Computed values

formula  case  functional  shortest C_ads–Y_surf bond distance [Å]  largest change in d(C–O) from the free to the adsorbed molecule [Å]
CO adsorbate on a hydroxylated Y2O3(111) surface (bixbyite structure) with a bridging OH coverage of 3.1 per nm²  coverage 0.52 per nm², intact  r²SCAN+rVV10  2.71  0.004